Calculated properties

* RuSi (space group Pm-3m), in tension along [210], other stresses relaxed: r2SCAN meta-GGA ρv² of the slowest elastic wave at 5% elongation 64.7 GPa
* amorphous InGaZnO4 (a-InGaZnO4), In atom (neighbours O at 2.06, 2.18, 2.20, 2.21, 2.27 and 2.32 Å; nearest metal Ga at 3.08 Å; 6.27 Å from the defect) at an O vacancy holding one H (charge 0; as H on metal; the missing O was bonded to 3 In and 1 Zn; nearest metals Zn at 1.8 Å, In at 2.2 Å, In at 2.4 Å, In at 2.4 Å and Ga at 3.7 Å): HSE06 on r2SCAN geometries (remark: a learned potential made the glass; it may ionize in a larger cell; this form is never the stable one in HSE06) l = 0 component of the spin population in the atom's PAW augmentation sphere 0.004 electrons, p contribution to the atom's net spin in its projector augmented-wave (PAW) sphere 0.002 electrons, d-orbital spin population in the atom's PAW sphere 0.001 electrons
* O vacancy with added N near the interface of amorphous HfO2 on monolayer WS2, z = 1.1 Å into amorphous HfO2, with z = 0 at interface 1: HSE06+D3(BJ) (remark: one site in one model; a metastable level; this method missed its lab check) Et − EV (+1/0, ML WS2) 1.79 eV, Et − EV (0/-1, ML WS2) 1.51 eV
* Hf_Ni in FM Ni(100) (site depth 5.2 Å): rev-vdW-DF2 (remark: this method missed its lab check on pure metals) Hf-for-Ni substitutional energy E_subst (reference states: pure solid Hf, pure ferromagnetic solid Ni) -1.28 eV
* Sr-doped polar orthorhombic HfO2 (Pca2₁) with Sr on 6.25% of cation sites and charge-compensating vacancies on 3.12% of O sites, +2% biaxial strain relative to the polar phase's (111) plane, lowest-energy orientation for this phase, one Hf30Sr2O62 SQS cell: r2SCAN meta-GGA (remark: not checked against measurements; the best-oriented polar phase is strongly distorted) shortest pseudocubic lattice parameter 5.083 angstrom, median of the three pseudocubic lattice parameters 5.150 angstrom, longest pseudocubic lattice parameter 5.271 angstrom
* baddeleyite-type HfO2, Vac_O–Ba_Hf center, charge -1, spin 1/2, on the O site with 3 Hf at a mean 2.08 Å, about C1 symmetry, nucleus: Hf with 7 O at 2.03 to 2.26 Å, 3.5 Å from the atom with the most spin: r2SCAN on HSE06 geometries integrated spin magnetization in the atom's Voronoi volume 0.008 electrons
* chlorine grain-boundary diffusion along the CSL Σ5 (210)[001] symmetric tilt boundary in face-centred cubic rhodium: DFT (PBEsol) (remark: the same calculation in r2SCAN missed its lab check) diffusion activation energy along [001], including any defect formation 1.08 eV, diffusion activation energy along [1-20], including any defect formation 1.85 eV, activation energy difference relative to bulk diffusion, along the easiest direction -2.10 eV, ΔQ + E_seg for the direction of lowest activation energy, with ΔQ = Qgb − Q_bulk -3.68 eV
* Hf(CH3NCH2)(ads) → Hf(ads) + CH3NCH2(ads) on HfSi(210) (b < c < a), Si termination: RPBE//rev-vdW-DF2 (remark: the saddle has no imaginary mode on a rigid slab) activation energy from the adsorbed reactant 1.75 eV